Calculated properties

Within DFT-r2SCAN, Ga3ZnAg4 (space group Immm) is found to have an average Bader volume of Ag of 17.8 Å^3, an average Bader volume of Zn of 14.7 Å^3 and an average Bader volume of Ga of 16.6 Å^3.

Within DFT-r2SCAN, LaAgOTe (space group P4/nmm) is found to have an average Ag Bader charge of 0.16 e, an average La Bader charge of 2.03 e, an average O Bader charge of -1.36 e and an average Te Bader charge of -0.83 e.

Na4US5 (space group I4/m) was studied in r2SCAN shifted to the HSE06 gap + SOC, where its RI at 589 nm (polarization ⊥ c) equals 2.64 and its index of refraction along c at a wavelength of 589 nm equals 3.58.

Sn2USrS6 (space group R3) was studied in r2SCAN+rVV10, where its basal-plane hole effective mass equals 3.1 m_0 and its hole eff. mass (c direction) equals 7.7 m_0.

Mn2Ba2P2N (space group C2/m) was studied in DFT-r2SCAN, where its magnetic moment per atom equals 0.00 Bohr magnetons per atom.

La2Si (space group Pnma) was studied in DFT-r2SCAN, where its average Bader volume of La equals 27.8 Å^3 and its average Bader volume of Si equals 35.2 Å^3.

Within r2SCAN+rVV10, C20H14Cl6Hg3N4 (space group P-1) is found to have a hole mass 2° off [101] of 1.6 m_0, a hole mass 23° off [10−1] of 5.9 m_0 and a hole effective mass at 4° from the normal to the ac plane of 39 m_0.

Within DFT-r2SCAN, Y5Zr (space group Cm) is found to have a formation energy of 0.07 eV atom⁻¹.

Within DFT-r2SCAN, OsYLi4O6 (space group C2) is found to have an E_coh (SOC) of 5.16 eV atom⁻¹.

Within DFT-HSE06, CaV2O4 (space group P21/c) is found to have a theoretical lowest direct bandgap of 2.82 eV. As measured, CaV2O4 (calcium ferrite type, Pnma) has an optical gap of 0.07 eV (polycrystal, onset of interband conductivity, optical conductivity).

Within DFT-r2SCAN, Zn2Rh3Np (space group P-3m1) is found to have a ρλ product along the least favorable axis of 19.0 ×10⁻¹⁶ Ω m² and a degree of spin polarization of the current of -12 %.

Pt2MnSc (space group I4/mmm) was studied in DFT-r2SCAN, where its 450 nm reflectance equals 41 %, its 550 nm reflectance equals 52 %, its 633 nm reflectance equals 57 % and its 650 nm reflectance equals 57 %.

Within DFT-r2SCAN, Ir2NiYB2 (space group Cmmm) is found to have an elastic modulus c11 of 487 GPa, an elastic modulus c12 of 118 GPa, an elastic modulus c13 of 166 GPa, an elastic modulus c22 of 409 GPa, an elastic modulus c23 of 161 GPa and an elastic modulus c33 of 360 GPa.

Fe2Cr3O12 (space group P-1) was studied in r2SCAN+U, where its energy offset ΔE to the next same-spin valence band equals 0.04 eV.

Within DFT-r2SCAN, La2FeAgN (space group P4/mmm) is found to have a modulus of rigidity of 38.8 GPa, a Young's modulus (Y) of 101 GPa, a ν of 0.31, a density of 7.18 g/cm³, an inverse volume compressibility of 85.6 GPa and a Ranganathan–Ostoja-Starzewski anisotropy index of 1.1.

Within DFT-r2SCAN, Sn4Rh2Ba3 (space group C2/m) is found to have a bulk modulus B of 44 GPa.

TbLa2Tl3S6 (space group C2/m) was studied in r2SCAN+rVV10, where its hole effective mass perpendicular to the ab plane equals 0.26 m_0, its hole effective mass along the a axis equals 0.60 m_0 and its b-axis hole effective mass equals 0.60 m_0.

Within r2SCAN+rVV10, Ag2BaSb2 (space group I4/mmm) is found to have an atomic volume of 27.2 Å^3/atom.

Sr2GeSe4 (space group Ama2) was studied in r2SCAN+rVV10, where its elastic modulus c11 equals 54.7 GPa, its elastic modulus c12 equals 18.1 GPa, its elastic modulus c13 equals 30.9 GPa, its elastic modulus c22 equals 49.6 GPa, its elastic modulus c23 equals 19.0 GPa and its elastic modulus c33 equals 72.6 GPa.

NiVZr (space group Imma) was studied in DFT-r2SCAN, where its magnetic moment per atom equals 0.16 Bohr magnetons per atom.

Rh2Ta (space group I41/amd) was studied in DFT-r2SCAN, where its ε_1 at 633 nm equals 10 and its imaginary part of the dielectric function at 633 nm equals 43.

Within DFT-r2SCAN, RhAu2Zn8 (space group C2/m) is found to have a formation energy of -0.20 eV atom⁻¹.

Within DFT-r2SCAN, ZrY3O (space group Pm-3m) is found to have a modulus of rigidity of 40.1 GPa, a Young's modulus (Y) of 101 GPa, a ν of 0.26, a density of 5.32 g/cm³, an inverse volume compressibility of 71.2 GPa and a Ranganathan–Ostoja-Starzewski anisotropy index of 1.3.

RhHfGe (space group Pnma) was studied in DFT-r2SCAN, where its σ_abs/V for a small spherical nanoparticle in water at λ = 400–700 nm equals 13 μm²/μm³ and its σ_abs/V for a small spherical nanoparticle in water at λ = 700–1350 nm equals 3.9 μm²/μm³.